First-principles data

Li2SnO3 (space group C2/c), temperature: 300; Boltzmann equation in PET-MAD, on a structure that the potential relaxed and DFT didn't; relative contribution of four-phonon processes to the scattering of heat-carrying modes at 300 K, from the Boltzmann transport equation with a machine-learned potential 18 %; κ-weighted median phonon MFP (MLIP, BTE, 300 K) 5.5 nm